First-principles data

crystal & case & theory & remark & CBM depth below vacuum [eV] \\
\hline
Ga3TeSeS & Al substituting for Ga (Al_Ga) (next to 1 Ga, 1 S and 2 Te) in a sheet, x_Al = 5.56% & HSE06 & doubtful & 3.5 \\